Crystal & System & Theory & Remark & E$_a$ relative to separately adsorbed reactants [eV] \\
\hline
cyclo[CCCH$_2$CH$_2$CCCH$_2$CH$_2$]* + O* → cyclo[CCCH$_2$CH$_2$CCCH$_2$CH]* + OH* on Ir(100) & - & RPBE//rev-vdW-DF2 & - & 1.16 \\
reaction Rh(EtCp)(cod)* + O* → Rh(cyclo[CH2CH2CHCHCH2CHCHCH])(EtCp)* + OH* on Rh(111) precovered with 7.6 O per nm² & 1.57 nm² cell, cod: 1,5-cyclooctadiene & rev-vdW-DF2 & this method missed its lab check on clean surfaces' barriers; includes a transfer of charge that depends on the cell, and is probably overstated; the layer has a lower arrangement that the search missed; the layer rearranges into a higher form than its reference, and a lower one may exist; the search may have missed a lower arrangement of the layer & 0.82 \\